| Crystal | Symmetry | Functional | Theoretical band gap [eV] |
|---|---|---|---|
| Sc₂OTe₂ | I4/mmm, tetragonal | r²SCAN+rVV10 | 0.00 |